DFT results

| Crystal | Space group | Functional | Result |
|---|---|---|---|
| Sc4Sb3Se | Pmm2 | PET-OMat-S (machine-learned potential) | frequency of the lowest Γ-point optical mode (negative values denote imaginary frequencies) 67.17 cm-1 |
| NbSnAs | P4/nmm | GGA-PBEsol | volume 19.5 Å³ per atom |